Relaxed structures from a DFT study of Cu at the coincidence interface of W(001) with TiN(001)

They can include metastable forms and reference structures, such as a clean host or a free molecule. Learned potentials proposed many of the starting structures, and made any amorphous part.

A periodic cell (1 Cu and 127 W atoms), relaxed in r2SCAN:
128
Lattice="12.676 0 0 0 12.676 0 0 0 12.676" pbc="T T T"
W 3.129 0.001 -0.001
W 6.338 0 0
W 9.546 0 0
W 0 3.133 0
W 3.167 3.168 0
W 6.338 3.168 0
W 9.508 3.167 -0.001
W 0 6.338 0
W 3.168 6.339 0
W 6.338 6.338 0
W 9.508 6.338 0
W -0.001 9.543 0
W 3.167 9.509 0
W 6.338 9.509 0
W 9.508 9.509 0
W 1.586 1.588 1.588
W 4.754 1.584 1.583
W 7.92 1.584 1.583
W 11.087 1.589 1.586
W 1.583 4.756 1.583
W 4.752 4.753 1.583
W 7.923 4.753 1.583
W 11.092 4.755 1.582
W 1.583 7.922 1.583
W 4.752 7.924 1.583
W 7.923 7.924 1.582
W 11.092 7.921 1.583
W 1.586 11.09 1.587
W 4.754 11.093 1.583
W 7.92 11.093 1.583
W 11.087 11.087 1.587
W 12.674 0 3.128
W 3.166 0 3.166
W 6.337 0 3.167
W 9.509 0 3.166
W 0 3.168 3.167
W 3.168 3.169 3.168
W 6.337 3.169 3.168
W 9.508 3.169 3.168
W 0 6.338 3.167
W 3.168 6.338 3.168
W 6.337 6.338 3.169
W 9.507 6.338 3.168
W 0 9.509 3.166
W 3.168 9.508 3.168
W 6.337 9.508 3.168
W 9.508 9.508 3.168
W 1.583 1.584 4.755
W 4.752 1.583 4.752
W 7.923 1.583 4.752
W 11.092 1.584 4.754
W 1.583 4.753 4.752
W 4.753 4.753 4.752
W 7.923 4.753 4.752
W 11.092 4.753 4.752
W 1.583 7.924 4.752
W 4.752 7.924 4.753
W 7.923 7.924 4.752
W 11.092 7.924 4.752
W 1.583 11.093 4.754
W 4.751 11.094 4.752
W 7.923 11.093 4.751
W 11.092 11.092 4.754
W 0 0 6.338
W 3.167 0 6.338
W 6.338 0 6.338
W 9.508 0 6.337
W 0 3.168 6.338
W 3.168 3.169 6.338
W 6.337 3.17 6.337
W 9.507 3.169 6.337
W 0 6.338 6.338
W 3.17 6.338 6.338
W 6.338 6.338 6.338
W 9.505 6.339 6.338
W 0 9.509 6.338
W 3.169 9.508 6.338
W 6.338 9.507 6.338
W 9.507 9.508 6.337
W 1.584 1.584 7.921
W 4.752 1.584 7.924
W 7.924 1.583 7.923
W 11.092 1.584 7.921
W 1.583 4.753 7.923
W 4.753 4.753 7.923
W 7.923 4.753 7.922
W 11.092 4.753 7.923
W 1.583 7.924 7.923
W 4.752 7.924 7.923
W 7.923 7.924 7.923
W 11.092 7.924 7.923
W 1.584 11.093 7.921
W 4.752 11.093 7.923
W 7.924 11.094 7.923
W 11.092 11.093 7.92
W 0.001 0.001 9.547
W 3.166 0.001 9.509
W 6.338 0 9.508
W 9.509 0 9.509
W 0 3.167 9.509
W 3.168 3.169 9.507
W 6.338 3.169 9.507
W 9.507 3.169 9.507
W 0 6.339 9.508
W 3.168 6.339 9.507
W 6.338 6.338 9.506
W 9.508 6.339 9.507
W 0 9.509 9.508
W 3.168 9.508 9.507
W 6.338 9.508 9.507
W 9.508 9.508 9.507
W 1.589 1.59 11.088
W 4.755 1.584 11.091
W 7.921 1.584 11.092
W 11.089 1.587 11.088
W 1.583 4.756 11.092
W 4.752 4.753 11.092
W 7.923 4.753 11.092
W 11.092 4.755 11.092
W 1.583 7.921 11.093
W 4.753 7.924 11.092
W 7.924 7.924 11.091
W 11.092 7.921 11.092
W 1.588 11.088 11.089
W 4.755 11.093 11.092
W 7.921 11.093 11.092
W 11.089 11.088 11.087
Cu 0 0.001 12.674

A periodic cell (1 Cu and 128 W atoms), relaxed in r2SCAN:
129
Lattice="12.676 0 0 0 12.676 0 0 0 12.676" pbc="T T T"
W 12.665 0.006 0.002
W 6.17 2.782 0.003
W 3.154 3.168 0.002
W 9.474 3.174 0.002
W 12.663 3.178 0.002
Cu 7.135 4.748 0.001
W 3.155 6.346 0.002
W 9.473 6.341 0.002
W 12.664 6.337 0.002
W 6.175 6.721 0.002
W 3.143 9.528 0.002
W 9.503 9.516 0.002
W 12.666 9.509 0.002
W 6.333 9.578 0.002
W 6.333 12.61 0.002
W 3.143 12.663 0.002
W 9.502 12.674 0.003
W 4.697 1.521 1.634
W 1.575 1.589 1.588
W 7.93 1.558 1.613
W 11.092 1.588 1.583
W 1.6 4.758 1.582
W 4.791 4.757 1.584
W 11.108 4.758 1.591
W 1.576 7.926 1.588
W 11.092 7.927 1.583
W 4.7 7.992 1.63
W 7.929 7.957 1.614
W 1.565 11.096 1.589
W 4.731 11.095 1.601
W 7.926 11.095 1.596
W 11.086 11.096 1.587
W 8.09 4.763 1.973
W 9.513 0 3.178
W 12.674 0.003 3.17
W 6.332 3.145 3.201
W 9.563 3.128 3.238
W 0.011 3.172 3.171
W 3.17 3.177 3.172
W 0.011 6.343 3.171
W 3.172 6.338 3.172
W 6.332 6.37 3.202
W 9.564 6.388 3.238
W 3.149 9.519 3.188
W 6.336 9.529 3.185
W 9.514 9.516 3.177
W 12.674 9.512 3.169
W 3.149 12.67 3.188
W 6.335 12.661 3.186
W 1.589 1.59 4.757
W 4.749 1.582 4.762
W 7.927 1.575 4.772
W 11.113 1.573 4.765
W 1.598 4.758 4.753
W 4.761 4.757 4.76
W 7.931 4.758 4.826
W 11.121 4.758 4.773
W 1.59 7.925 4.757
W 4.749 7.933 4.761
W 7.927 7.941 4.773
W 11.114 7.943 4.765
W 1.58 11.095 4.759
W 4.749 11.095 4.764
W 7.929 11.095 4.762
W 11.099 11.096 4.756
W 0.006 0.001 6.34
W 3.164 0.004 6.34
W 0.022 3.171 6.34
W 3.176 3.173 6.34
W 6.336 3.163 6.341
W 9.531 3.159 6.34
W 0.022 6.345 6.34
W 3.176 6.342 6.34
W 6.336 6.352 6.34
W 9.531 6.358 6.34
W 0.007 9.514 6.34
W 3.164 9.511 6.34
W 6.334 9.518 6.34
W 9.514 9.52 6.34
W 6.334 12.674 6.34
W 9.513 12.672 6.34
W 1.589 1.591 7.923
W 4.749 1.582 7.918
W 7.927 1.575 7.907
W 11.114 1.573 7.915
W 1.598 4.758 7.926
W 4.761 4.758 7.919
W 7.93 4.757 7.853
W 11.12 4.758 7.907
W 1.589 7.925 7.923
W 4.749 7.933 7.919
W 7.927 7.941 7.907
W 11.114 7.943 7.915
W 1.58 11.095 7.921
W 4.75 11.095 7.915
W 7.93 11.095 7.918
W 11.099 11.095 7.924
W 9.563 3.128 9.442
W 9.564 6.389 9.441
W 9.513 -0.001 9.502
W 12.673 0.003 9.51
W 6.333 3.145 9.48
W 0.011 3.173 9.508
W 3.171 3.177 9.508
W 0.012 6.344 9.509
W 3.172 6.337 9.508
W 6.333 6.37 9.478
W 3.15 9.518 9.492
W 6.336 9.528 9.495
W 9.514 9.517 9.502
W 12.674 9.512 9.511
W 3.149 12.671 9.493
W 6.335 12.662 9.495
W 8.089 4.762 10.705
W 4.697 1.521 11.047
W 4.699 7.993 11.05
W 1.576 1.589 11.092
W 7.929 1.559 11.065
W 11.092 1.589 11.098
W 1.599 4.758 11.099
W 4.79 4.758 11.093
W 11.107 4.758 11.088
W 1.575 7.926 11.092
W 11.092 7.927 11.097
W 7.929 7.957 11.066
W 1.565 11.095 11.091
W 4.732 11.095 11.079
W 7.927 11.096 11.084
W 11.087 11.096 11.092

A periodic cell (1 Cu, 36 N, 36 Ti and 71 W atoms), relaxed in r2SCAN with the first 26 atoms held:
144
Lattice="6.3378 6.3378 0 -6.3378 6.3378 0 -0.3245 -0.1591 23.2528" pbc="T T T"
N -2.118 2.062 18.87
N -2.119 6.201 18.91
Ti 0.068 2.067 19.05
Ti -2.116 4.141 18.964
Ti 2.026 4.206 18.97
Ti -4.272 6.193 19.004
Ti 0.036 6.19 19.003
Ti 2.041 8.398 19.037
Ti 0.068 10.536 18.996
N -4.201 4.13 19.093
N -0.037 4.132 19.072
Ti 4.22 6.175 19.131
N -6.37 6.317 19.1
N 2.133 6.314 19.102
N -4.193 8.297 19.132
N -0.04 8.288 19.119
Ti -2.117 8.389 19.137
N -2.12 10.441 19.359
W -0.519 0.673 21.23
W -3.765 3.986 21.232
W -0.496 3.985 21.228
W 2.596 7.008 21.234
W -3.68 7.329 21.275
W -0.574 7.338 21.261
W 2.849 3.907 21.353
W -0.785 10.265 21.368
W -0.211 0.974 1.119
W -3.374 4.135 1.109
W -0.226 4.134 1.108
W 2.94 4.139 1.143
W -3.393 7.286 1.129
W -0.204 7.288 1.126
W 2.949 7.315 1.12
W -0.202 10.476 1.144
W 1.366 2.548 2.687
W -1.797 2.553 2.666
W -4.963 5.717 2.693
W -1.798 5.712 2.67
W 1.37 5.72 2.686
W 4.541 5.726 2.709
W -1.796 8.884 2.725
W 1.378 8.888 2.692
W -0.21 0.964 4.27
W -3.378 4.133 4.267
W -0.206 4.134 4.266
W 2.963 4.134 4.277
W -3.38 7.3 4.276
W -0.208 7.304 4.272
W 2.959 7.305 4.274
W -0.209 10.472 4.281
W -1.791 2.546 5.829
W 1.385 2.545 5.843
W -1.791 5.723 5.829
W 1.385 5.722 5.843
W -4.966 5.715 5.865
W 4.547 5.716 5.877
W -1.791 8.891 5.882
W 1.372 8.89 5.865
W -0.202 0.953 7.423
W -3.38 4.134 7.417
W -0.189 4.134 7.396
W 2.977 4.134 7.425
W -3.376 7.299 7.424
W -0.201 7.314 7.423
W 2.962 7.307 7.425
W -0.216 10.47 7.44
W -1.793 2.541 8.948
W -1.794 5.727 8.947
W 1.407 2.52 9.003
W 1.406 5.749 9.002
W -4.974 5.693 9.071
W 4.541 5.731 9.093
W -1.798 8.873 9.096
W 1.364 8.915 9.073
Cu -0.182 4.133 10.156
W -0.25 1.221 10.549
W -3.005 4.134 10.545
W 2.801 4.135 10.535
W -0.215 10.472 10.536
W -0.251 7.043 10.551
W -3.434 7.157 10.558
W 2.907 7.447 10.559
N -0.038 1.969 12.595
N -2.194 4.133 12.575
Ti -0.031 4.134 12.616
N 2.141 4.132 12.624
N -0.038 6.297 12.599
Ti -2.105 2.046 12.705
Ti -2.106 6.223 12.711
Ti 2.047 6.189 12.718
N -4.192 6.312 12.689
N 2.145 8.295 12.687
Ti -4.292 8.414 12.715
N -0.021 10.47 12.689
Ti -4.305 4.133 12.787
Ti -6.315 6.187 12.788
N 4.232 6.211 12.846
Ti 0.025 8.416 12.782
Ti -2.078 10.469 12.805
N -2.104 8.391 12.854
Ti -2.137 4.133 14.74
N -0.014 4.134 14.732
N -2.117 2.029 14.794
Ti -0.012 2.014 14.756
N -4.232 4.134 14.822
Ti 2.107 4.133 14.823
N -2.118 6.237 14.799
N 2.097 6.24 14.831
Ti -4.201 6.278 14.803
Ti -0.014 6.253 14.767
Ti 4.189 6.279 14.807
Ti -2.149 8.329 14.814
Ti 2.136 8.328 14.795
N -4.242 8.366 14.835
N -6.347 6.253 14.851
N -0.009 8.354 14.853
N -2.123 10.471 14.882
Ti -0.014 10.47 14.86
N 0.005 2.026 16.919
Ti -4.219 4.12 16.909
N -2.117 4.134 16.884
Ti -0.021 4.12 16.888
N 2.105 4.133 16.925
N -0.005 6.246 16.906
N -4.233 6.251 16.92
N 2.096 8.358 16.928
Ti -2.108 1.989 16.963
N 4.221 6.227 16.978
Ti -6.373 6.278 16.967
Ti -2.114 6.292 16.952
Ti 2.129 6.269 16.967
Ti -0.043 8.348 16.984
Ti -4.205 8.36 16.989
N -2.118 8.377 16.99
Ti -2.123 10.461 17.023
N -0.011 10.471 16.955
W -2.127 2.384 22.714
W -5.284 5.551 22.746
W -2.125 5.564 22.717
W 1.03 5.551 22.741
W 1.023 2.394 22.757
W 4.206 5.591 22.834
W 1.059 8.734 22.76
W -2.128 8.703 22.897

A periodic cell (1 Cu, 36 N, 36 Ti and 70 W atoms), relaxed in r2SCAN with the first 26 atoms held:
143
Lattice="6.3378 6.3378 0 -6.3378 6.3378 0 -0.3245 -0.1591 23.2528" pbc="T T T"
N -2.118 2.062 18.87
N -2.119 6.201 18.91
Ti 0.068 2.067 19.05
Ti -2.116 4.141 18.964
Ti 2.026 4.206 18.97
Ti -4.272 6.193 19.004
Ti 0.036 6.19 19.003
Ti 2.041 8.398 19.037
Ti 0.068 10.536 18.996
N -4.201 4.13 19.093
N -0.037 4.132 19.072
Ti 4.22 6.175 19.131
N -6.37 6.317 19.1
N 2.133 6.314 19.102
N -4.193 8.297 19.132
N -0.04 8.288 19.119
Ti -2.117 8.389 19.137
N -2.12 10.441 19.359
W -0.519 0.673 21.23
W -3.765 3.986 21.232
W -0.496 3.985 21.228
W 2.596 7.008 21.234
W -3.68 7.329 21.275
W -0.574 7.338 21.261
W 2.849 3.907 21.353
W -0.785 10.265 21.368
W -0.259 0.976 1.132
W -3.423 4.135 1.123
W -0.272 4.133 1.12
W -3.442 7.287 1.14
W -0.253 7.286 1.14
W 2.9 7.312 1.132
W 2.891 4.137 1.152
W -0.252 10.477 1.157
W 1.297 2.547 2.708
W -1.866 2.553 2.684
W -5.034 5.719 2.708
W -1.866 5.711 2.688
W 1.301 5.717 2.707
W 4.47 5.726 2.726
W -1.868 8.883 2.741
W 1.308 8.885 2.707
W -0.303 0.967 4.293
W -3.471 4.133 4.288
W -0.297 4.133 4.294
W 2.869 4.133 4.294
W -3.473 7.3 4.3
W -0.301 7.299 4.295
W 2.867 7.304 4.298
W -0.303 10.471 4.294
W 1.27 2.548 5.883
W -1.903 2.552 5.851
W -5.08 5.718 5.879
W -1.903 5.714 5.85
W 1.27 5.717 5.882
W 4.428 5.72 5.898
W -1.91 8.883 5.902
W 1.258 8.885 5.878
W -3.511 4.132 7.437
W 2.838 4.132 7.449
W -0.358 10.469 7.432
W -0.343 0.98 7.452
W -0.322 4.133 7.466
W -3.503 7.289 7.473
W -0.343 7.285 7.452
W 2.834 7.314 7.473
W -1.908 2.573 8.994
W -5.168 5.724 9.041
W -1.908 5.692 8.993
W 1.172 8.878 9.04
W 1.242 2.564 9.092
W 1.243 5.7 9.09
W 4.387 5.741 9.1
W -1.951 8.859 9.102
Cu -3.553 4.131 10.226
W 2.756 4.133 10.541
W -0.325 10.467 10.52
W -0.408 1.172 10.567
W -3.534 7.049 10.575
W -0.408 7.091 10.566
W 2.807 7.548 10.574
N -0.002 1.972 12.577
Ti 0.003 4.133 12.611
N 2.187 4.131 12.623
N -4.117 6.299 12.625
N -0.002 6.295 12.579
N 2.222 8.306 12.623
N 0.05 10.469 12.648
Ti -2.053 2.093 12.7
Ti -4.138 4.132 12.679
N -2.046 4.133 12.726
Ti -2.052 6.177 12.704
Ti 2.081 6.179 12.706
Ti -4.256 8.423 12.703
Ti -6.219 6.169 12.758
N 4.285 6.204 12.83
N -2.054 8.398 12.842
Ti 0.12 8.431 12.754
Ti -2.038 10.469 12.805
Ti 0.02 2.01 14.738
N 0.036 4.133 14.722
Ti 0.019 6.256 14.749
N -2.075 2.028 14.793
N -4.184 4.134 14.765
Ti -2.08 4.133 14.805
Ti 2.149 4.133 14.8
N -6.298 6.249 14.834
N -2.076 6.237 14.798
N 2.139 6.242 14.816
Ti -4.162 6.267 14.771
Ti 4.249 6.273 14.779
Ti -2.089 8.333 14.789
Ti 2.174 8.337 14.762
N -4.2 8.363 14.82
N 0.041 8.358 14.835
Ti 0.043 10.469 14.828
N -2.078 10.471 14.872
N 0.026 2.023 16.912
Ti -4.204 4.121 16.898
N -2.096 4.133 16.901
Ti 0.009 4.119 16.889
N 2.129 4.133 16.917
N -4.212 6.25 16.907
N 0.016 6.247 16.899
N 2.116 8.358 16.916
N 0.011 10.469 16.939
Ti -2.093 1.975 16.965
N 4.238 6.226 16.97
Ti -6.347 6.277 16.958
Ti -2.099 6.306 16.954
Ti 2.149 6.273 16.956
Ti -0.019 8.349 16.976
Ti -4.186 8.355 16.979
N -2.101 8.378 16.982
Ti -2.102 10.46 17.012
W -2.154 2.384 22.723
W -2.152 5.562 22.726
W 1.003 5.554 22.75
W 0.999 2.393 22.765
W -5.311 5.548 22.756
W 4.181 5.588 22.842
W 1.034 8.735 22.769
W -2.152 8.703 22.905

A periodic cell (1 Cu, 36 N, 36 Ti and 70 W atoms), relaxed in r2SCAN with the first 26 atoms held:
143
Lattice="6.3378 6.3378 0 -6.3378 6.3378 0 -0.3245 -0.1591 23.2528" pbc="T T T"
N -2.118 2.062 18.87
N -2.119 6.201 18.91
Ti 0.068 2.067 19.05
Ti -2.116 4.141 18.964
Ti 2.026 4.206 18.97
Ti -4.272 6.193 19.004
Ti 0.036 6.19 19.003
Ti 2.041 8.398 19.037
Ti 0.068 10.536 18.996
N -4.201 4.13 19.093
N -0.037 4.132 19.072
Ti 4.22 6.175 19.131
N -6.37 6.317 19.1
N 2.133 6.314 19.102
N -4.193 8.297 19.132
N -0.04 8.288 19.119
Ti -2.117 8.389 19.137
N -2.12 10.441 19.359
W -0.519 0.673 21.23
W -3.765 3.986 21.232
W -0.496 3.985 21.228
W 2.596 7.008 21.234
W -3.68 7.329 21.275
W -0.574 7.338 21.261
W 2.849 3.907 21.353
W -0.785 10.265 21.368
W -0.207 0.985 1.129
W -3.37 4.147 1.118
W -0.221 4.146 1.121
W -3.389 7.298 1.143
W -0.199 7.3 1.135
W 2.954 7.326 1.131
W 2.944 4.151 1.152
W -0.197 10.489 1.157
W -1.79 2.57 2.685
W 1.373 2.565 2.705
W -4.957 5.734 2.707
W -1.79 5.729 2.689
W 1.377 5.737 2.703
W 4.548 5.744 2.724
W -1.788 8.903 2.737
W 1.387 8.904 2.708
W -0.2 0.986 4.284
W -3.367 4.155 4.281
W -0.198 4.155 4.292
W 2.972 4.158 4.29
W -3.369 7.323 4.306
W -0.196 7.326 4.285
W 2.97 7.327 4.295
W -0.198 10.495 4.3
W -1.777 2.575 5.863
W 1.394 2.575 5.87
W -1.777 5.747 5.857
W 1.395 5.747 5.867
W 4.56 5.745 5.895
W -4.943 5.752 5.883
W -1.784 8.912 5.891
W 1.389 8.917 5.884
W -0.182 0.994 7.437
W -3.357 4.168 7.433
W -0.182 4.164 7.446
W 2.984 4.161 7.437
W -0.188 7.337 7.435
W -3.359 7.337 7.484
W 2.979 7.338 7.467
W -0.189 10.506 7.455
W -1.743 2.606 9.023
W -1.751 5.742 9.012
W 1.384 5.737 9.039
W 1.387 2.601 9.059
W -4.943 5.74 9.075
W 4.559 5.77 9.087
W -1.748 8.936 9.07
W 1.394 8.936 9.08
Cu -3.323 7.332 10.361
W -0.199 1.155 10.527
W -3.096 4.187 10.52
W 2.858 4.19 10.526
W -0.201 7.117 10.525
W -0.169 10.514 10.539
W 2.931 7.435 10.564
N -0.024 1.944 12.539
N -2.211 4.148 12.513
Ti -0.034 4.122 12.537
N -0.074 6.291 12.532
N 2.136 4.097 12.568
Ti -2.098 2.064 12.662
Ti 2.02 6.17 12.684
Ti -2.193 6.265 12.657
Ti -4.237 8.319 12.676
N 2.139 8.278 12.662
N -0.036 10.455 12.707
Ti -4.328 4.141 12.818
Ti -6.341 6.163 12.833
N -4.274 6.228 12.836
N 4.21 6.212 12.801
Ti -0.025 8.408 12.808
Ti -2.087 10.437 12.818
N -2.129 8.365 12.852
Ti -0.021 2.014 14.73
Ti -2.138 4.124 14.713
N -0.023 4.124 14.664
Ti -0.03 6.237 14.725
N -2.125 2.025 14.771
N -4.243 4.118 14.835
Ti 2.091 4.118 14.774
N -2.124 6.221 14.763
N 2.078 6.224 14.808
Ti -4.218 6.261 14.847
Ti 4.162 6.277 14.783
Ti -2.16 8.322 14.84
N -0.02 8.34 14.85
Ti 2.133 8.309 14.772
N -4.26 8.361 14.8
N -6.366 6.243 14.866
N -2.14 10.461 14.877
Ti -0.033 10.454 14.877
N -0.003 2.025 16.907
Ti -4.217 4.108 16.914
N -2.118 4.128 16.872
Ti -0.026 4.118 16.869
N 2.095 4.129 16.909
N -4.241 6.243 16.946
N -0.01 6.236 16.893
Ti -2.118 6.286 16.95
N 2.091 8.349 16.921
Ti -2.115 1.984 16.96
N 4.212 6.223 16.97
Ti -6.389 6.28 16.964
Ti 2.124 6.265 16.959
Ti -0.047 8.334 16.973
Ti -4.211 8.354 16.981
N -2.125 8.37 16.993
Ti -2.134 10.459 17.017
N -0.019 10.464 16.958
W -2.124 2.39 22.724
W -2.123 5.571 22.726
W 1.026 2.4 22.765
W -5.281 5.559 22.753
W 1.032 5.558 22.751
W 4.209 5.596 22.841
W 1.06 8.74 22.768
W -2.126 8.709 22.904

A periodic cell (1 Cu, 36 N, 36 Ti and 70 W atoms), relaxed in r2SCAN with the first 26 atoms held:
143
Lattice="6.3378 6.3378 0 -6.3378 6.3378 0 -0.3245 -0.1591 23.2528" pbc="T T T"
N -2.118 2.062 18.87
N -2.119 6.201 18.91
Ti 0.068 2.067 19.05
Ti -2.116 4.141 18.964
Ti 2.026 4.206 18.97
Ti -4.272 6.193 19.004
Ti 0.036 6.19 19.003
Ti 2.041 8.398 19.037
Ti 0.068 10.536 18.996
N -4.201 4.13 19.093
N -0.037 4.132 19.072
Ti 4.22 6.175 19.131
N -6.37 6.317 19.1
N 2.133 6.314 19.102
N -4.193 8.297 19.132
N -0.04 8.288 19.119
Ti -2.117 8.389 19.137
N -2.12 10.441 19.359
W -0.519 0.673 21.23
W -3.765 3.986 21.232
W -0.496 3.985 21.228
W 2.596 7.008 21.234
W -3.68 7.329 21.275
W -0.574 7.338 21.261
W 2.849 3.907 21.353
W -0.785 10.265 21.368
W -0.204 0.961 1.128
W -3.368 4.123 1.117
W -0.22 4.122 1.121
W -3.386 7.274 1.141
W -0.199 7.276 1.134
W 2.955 7.302 1.133
W 2.946 4.126 1.153
W -0.195 10.463 1.157
W -1.788 2.536 2.685
W 1.376 2.529 2.703
W -4.953 5.7 2.708
W -1.788 5.695 2.689
W 1.378 5.702 2.703
W 4.552 5.707 2.721
W -1.788 8.866 2.74
W 1.387 8.87 2.706
W -0.195 0.941 4.282
W -3.365 4.111 4.28
W -0.196 4.112 4.292
W 2.974 4.109 4.29
W -3.367 7.277 4.297
W -0.196 7.28 4.286
W 2.973 7.281 4.303
W -0.195 10.448 4.299
W -1.775 2.519 5.858
W 1.397 2.519 5.867
W -4.947 5.687 5.885
W -1.775 5.692 5.861
W 1.397 5.692 5.869
W 4.557 5.692 5.886
W -1.774 8.86 5.9
W 1.398 8.852 5.881
W -0.185 0.929 7.434
W -3.354 4.097 7.433
W -0.179 4.104 7.446
W 2.987 4.105 7.437
W -0.178 7.272 7.437
W -3.356 7.267 7.466
W 2.982 7.267 7.484
W -0.186 10.433 7.455
W -1.746 2.523 9.013
W 1.387 2.529 9.038
W -1.743 5.661 9.022
W -4.941 5.668 9.079
W 1.392 5.665 9.057
W 4.594 5.666 9.068
W -1.776 8.832 9.091
W 1.397 8.864 9.074
Cu 3.018 7.271 10.36
W -0.193 1.145 10.522
W -3.094 4.076 10.519
W 2.859 4.074 10.525
W -0.197 7.107 10.528
W -0.167 10.424 10.539
W -3.407 7.165 10.562
N -0.073 1.973 12.527
N -2.211 4.115 12.513
Ti -0.033 4.142 12.538
N -0.023 6.321 12.542
Ti -2.189 2 12.648
N 2.137 4.164 12.568
Ti -2.098 6.201 12.668
N -4.197 6.326 12.662
Ti 2.104 6.283 12.681
Ti -4.319 8.429 12.681
N -0.036 10.483 12.707
Ti -4.326 4.124 12.817
Ti -6.367 6.193 12.813
N 4.209 6.236 12.844
N -2.124 8.392 12.813
Ti -0.003 8.437 12.83
N 2.061 8.378 12.836
Ti -2.087 10.501 12.818
Ti -0.027 2.028 14.714
Ti -2.137 4.14 14.712
N -0.023 4.141 14.665
Ti -0.022 6.251 14.742
N -2.122 2.043 14.757
N -4.243 4.149 14.835
Ti 2.092 4.148 14.774
N -2.125 6.24 14.776
N 2.081 6.244 14.796
N -6.357 6.266 14.848
Ti -4.204 6.297 14.781
Ti 4.179 6.285 14.832
Ti -2.177 8.328 14.79
Ti 2.123 8.34 14.841
N -4.261 8.38 14.812
N -0.028 8.364 14.867
N -2.139 10.479 14.878
Ti -0.033 10.485 14.876
N 0.001 2.035 16.905
Ti -4.218 4.131 16.914
N -2.118 4.138 16.872
Ti -0.026 4.122 16.867
N 2.095 4.137 16.909
N -0.012 6.244 16.895
N -4.237 6.258 16.912
Ti -2.12 6.295 16.946
Ti -2.112 1.994 16.962
N 4.215 6.234 16.982
Ti -6.375 6.292 16.956
Ti 2.123 6.275 16.957
Ti -0.057 8.347 16.98
Ti -4.209 8.363 16.983
N -2.127 8.38 16.982
N 2.087 8.365 16.954
Ti -2.133 10.461 17.018
N -0.018 10.477 16.959
W -2.123 2.377 22.722
W 1.035 5.544 22.749
W -2.121 5.558 22.726
W 1.027 2.387 22.766
W -5.282 5.545 22.753
W 4.209 5.584 22.841
W 1.063 8.726 22.765
W -2.125 8.697 22.904

A periodic cell (1 Cu, 36 N, 36 Ti and 70 W atoms), relaxed in r2SCAN with the first 26 atoms held:
143
Lattice="6.3378 6.3378 0 -6.3378 6.3378 0 -0.3245 -0.1591 23.2528" pbc="T T T"
N -2.118 2.062 18.87
N -2.119 6.201 18.91
Ti 0.068 2.067 19.05
Ti -2.116 4.141 18.964
Ti 2.026 4.206 18.97
Ti -4.272 6.193 19.004
Ti 0.036 6.19 19.003
Ti 2.041 8.398 19.037
Ti 0.068 10.536 18.996
N -4.201 4.13 19.093
N -0.037 4.132 19.072
Ti 4.22 6.175 19.131
N -6.37 6.317 19.1
N 2.133 6.314 19.102
N -4.193 8.297 19.132
N -0.04 8.288 19.119
Ti -2.117 8.389 19.137
N -2.12 10.441 19.359
W -0.519 0.673 21.23
W -3.765 3.986 21.232
W -0.496 3.985 21.228
W 2.596 7.008 21.234
W -3.68 7.329 21.275
W -0.574 7.338 21.261
W 2.849 3.907 21.353
W -0.785 10.265 21.368
W -0.195 0.911 1.134
W -3.36 4.07 1.122
W -0.212 4.072 1.123
W -3.376 7.222 1.141
W -0.192 7.225 1.134
W 2.961 7.251 1.135
W 2.954 4.075 1.158
W -0.186 10.41 1.156
W -1.775 2.464 2.685
W 1.388 2.458 2.703
W -4.939 5.625 2.708
W -1.776 5.623 2.694
W 1.39 5.63 2.707
W 4.562 5.634 2.724
W -1.775 8.791 2.741
W 1.399 8.795 2.712
W -0.18 0.842 4.293
W -3.347 4.011 4.291
W -0.181 4.018 4.294
W 2.987 4.012 4.301
W -3.351 7.178 4.3
W -0.18 7.183 4.29
W 2.989 7.182 4.299
W -0.179 10.348 4.294
W -1.75 2.401 5.85
W 1.411 2.4 5.856
W -4.923 5.561 5.882
W -1.754 5.574 5.878
W 1.415 5.574 5.881
W 4.584 5.563 5.887
W -1.759 8.733 5.902
W 1.416 8.732 5.895
W -0.158 0.781 7.446
W -0.159 7.132 7.449
W -0.162 10.274 7.433
W -3.315 3.951 7.451
W -0.157 3.97 7.464
W 2.994 3.952 7.454
W -3.343 7.129 7.472
W 3.02 7.129 7.475
W -1.704 2.367 8.985
W 1.417 2.374 9.007
W -4.9 5.454 9.048
W 4.598 5.455 9.049
W -1.72 5.522 9.077
W 1.42 5.525 9.09
W -1.755 8.666 9.097
W 1.46 8.671 9.101
Cu -0.148 0.738 10.257
W -0.152 7.005 10.544
W -0.14 10.266 10.52
W -3.055 3.851 10.566
W 2.832 3.874 10.563
W -3.519 7.046 10.57
W 3.253 7.099 10.576
N -2.203 4.179 12.558
Ti -0.034 4.172 12.616
N 2.118 4.186 12.607
N -4.222 6.405 12.63
N -0.054 6.367 12.598
N 4.13 6.398 12.629
Ti -2.071 2.13 12.69
N -0.033 2.122 12.723
Ti 2.015 2.138 12.716
Ti -2.106 6.258 12.682
Ti 1.996 6.257 12.716
Ti -6.375 6.369 12.705
Ti -2.093 10.621 12.748
N -0.05 10.567 12.655
Ti -4.351 4.289 12.764
N 2.049 8.44 12.788
Ti -0.028 8.488 12.814
N -2.11 8.459 12.856
Ti -2.154 4.185 14.732
N -0.027 4.198 14.721
N -2.133 2.088 14.786
Ti -0.028 2.083 14.808
N -4.256 4.206 14.818
Ti 2.101 4.186 14.782
N -6.369 6.321 14.789
Ti -4.231 6.341 14.777
N -2.139 6.298 14.785
Ti -0.039 6.307 14.766
N 2.079 6.302 14.815
Ti 4.173 6.337 14.754
N -4.26 8.427 14.835
Ti -2.169 8.413 14.793
Ti 2.121 8.408 14.779
N -2.144 10.545 14.85
Ti -0.046 10.552 14.834
N -0.03 8.421 14.86
N -0.004 2.055 16.933
Ti -4.23 4.154 16.913
N -2.128 4.163 16.877
Ti -0.029 4.153 16.886
N 2.098 4.165 16.914
Ti -6.386 6.309 16.938
N -4.244 6.283 16.91
N -0.015 6.276 16.902
N 4.208 6.262 16.944
N 2.082 8.388 16.937
N -0.024 10.507 16.942
Ti -2.128 2.011 16.959
Ti -2.126 6.322 16.95
Ti 2.125 6.301 16.951
Ti -4.204 8.385 16.995
N -2.128 8.406 16.987
Ti -0.054 8.378 16.979
Ti -2.132 10.497 17.018
W -2.119 2.35 22.723
W -2.117 5.532 22.727
W 1.029 2.36 22.767
W -5.28 5.519 22.752
W 1.041 5.515 22.75
W 4.215 5.559 22.846
W 1.066 8.699 22.771
W -2.121 8.672 22.903
